Simulation summary

At the r²SCAN level, TiMgAg2S4 in I-4 shows a valence-band Fröhlich constant of 1.03, a hole polaron stabilization energy of 41 meV, a polaron effective mass m_p* (holes) of 1.4 m_0 and an effective LO phonon energy ħω_LO of 39 meV.